Calculated properties

formula  symmetry  system  functional  remark  result
ScInGa$_{2}$O$_{6}$  P$\bar{3}$m1, trigonal  -  SevenNet-0 (machine-learned potential)  -  G$_{VRH}$ 70.43 GPa; modulus of elasticity (Hill average) 185.4 GPa; elastic constant C$_{11}$ 253.1 GPa; elastic constant C$_{12}$ 133.4 GPa; elastic constant C$_{13}$ 123.8 GPa; elastic constant C$_{33}$ 246.7 GPa
TiAu$_{2}$  I4/mmm, tetragonal  (001)-oriented surface, 12.7 Å film  DFT-PBE  doubtful  work function Φ 4.86 eV
Sn2SeS3  -  neutral S vacancy in a sheet, 36-atom cell  DFT-PBE  doubtful  CBM depth below vacuum 5.27 eV
ordered MoS$_{1.25}$Se$_{0.75}$  P3m1, trigonal  S-site Sb (site 5 of 5), 1 in 15  PBE+D3(BJ)  doubtful: the moment doesn't fit the electron count, so bands are partly filled on this k-mesh  net spin magnetisation per cell 0.659 μB; highest spin magnetic moment among all atomic sites 0.078 μB
ZnGeN$_{2}$  R3m, rhombohedral  N-site C (next to 1 Ge and 3 Zn), under -0.8% of biaxial strain in the (0001) plane (on the ordered crystal's own axes), 1 in 14  SevenNet-l3i5 (machine-learned potential)  -  energy of substitution 3.21 eV
ordered Ga$_{0.5}$Al$_{0.5}$P  P3m1, trigonal  (11$\bar{2}$0)-oriented surface, 5.8 Å film  HSE06@PBE  -  CBM depth below vacuum 4.28 eV
rock salt HfN  Fm$\bar{3}$m, cubic  (001)-oriented surface, 11.3 Å film  DFT-PBE  -  surface energy per unit area 1.49 J m-2
Ta$_{3}$MoCo$_{2}$  Fmm2, orthorhombic  (110)-oriented surface, 4.2 Å film  DFT-r2SCAN  doubtful: it includes the strain energy of another functional's geometry  surface energy per unit area 2.97 J m-2